First-principles data

crystal, symmetry, functional, remark, result
LiMgPdSn-type AlCoFeTi, -, HSE06 + SOC, -, undoped Seebeck coefficient (900 K) 208 μV/K
Cu₂HfTe₃, #12, r²SCAN + SOC, "The undoped crystal's own electrons and holes change the coefficient by 10 μV/K or more up to 10¹⁹ per cm³ at 300 K, up to 10¹⁹ at 600 K and up to 10²⁰ at 900 K, and the second set's often at heavier doping and lower temperature too. Those values, of which some even have their sign reversed, hang on the gap, and on giving electrons and holes the same relaxation time. r2SCAN usually makes a gap too narrow. HSE06 gives these bands a gap of 0.41 eV", undoped Seebeck coefficient (900 K) -7 μV/K
Bi₃InO₇, #20, r²SCAN + SOC, "The undoped crystal's own electrons and holes change the coefficient by 10 μV/K or more up to 10¹⁹ per cm³ at 300 K, up to 10²⁰ at 600 K and up to 10²¹ at 900 K, and the second set's often at heavier doping and lower temperature too. Those values hang on the gap, and on giving electrons and holes the same relaxation time. r2SCAN usually makes a gap too narrow. HSE06 gives these bands a gap of 0.39 eV", undoped Seebeck coefficient (300 K) -162 μV/K
WMo3Se4S4, P3m1, r²SCAN + SOC, "The undoped crystal's own electrons and holes change the coefficient by 10 μV/K or more up to 10¹⁸ per cm³ at 600 K and up to 10¹⁹ at 900 K, and the second set's often at heavier doping and lower temperature too. Those values hang on the gap, and on giving electrons and holes the same relaxation time. r2SCAN usually makes a gap too narrow. HSE06 gives these bands a gap of 0.90 eV", "undoped Seebeck coefficient (c, 300 K) 1131 μV/K; undoped Seebeck coefficient (c, 600 K) 725 μV/K; undoped Seebeck coefficient (c, 900 K) 532 μV/K"
D024 HfPd₃, -, r²SCAN + SOC, "The undoped crystal's own electrons and holes change the coefficient by 10 μV/K or more up to 10²¹ per cm³ at 300 K, up to 10²¹ at 600 K and up to 10²¹ at 900 K, and the second set's often at heavier doping and lower temperature too. Those values hang on the overlap, and on giving electrons and holes the same relaxation time. HSE06 gives these bands no gap", undoped Seebeck coefficient (900 K) 8 μV/K
Ce(SO4)2·4H2O, Fddd, r²SCAN + SOC, "The undoped crystal's own electrons and holes change the coefficient by 10 μV/K or more up to 10¹⁸ per cm³ at 900 K, and the second set's often at heavier doping and lower temperature too. Those values hang on the gap, and on giving electrons and holes the same relaxation time. r2SCAN usually makes a gap too narrow. HSE06 gives these bands a gap of 2.56 eV; The holes are so heavy that they may hop rather than move in bands, which the calculation assumes", undoped Seebeck coefficient (600 K) 1129 μV/K
VRuAs, F-43m, HSE06 + SOC, -, undoped Seebeck coefficient (600 K) -25 μV/K; undoped Seebeck coefficient (900 K) 10 μV/K
AgSSrTe₂Y, #63, r²SCAN + SOC, "The undoped crystal's own electrons and holes change the coefficient by 10 μV/K or more up to 10¹⁸ per cm³ at 900 K, and the second set's often at heavier doping and lower temperature too. Those values hang on the gap, and on giving electrons and holes the same relaxation time. r2SCAN usually makes a gap too narrow. HSE06 gives these bands a gap of 1.39 eV", "undoped Seebeck coefficient (a, 600 K) 5 μV/K"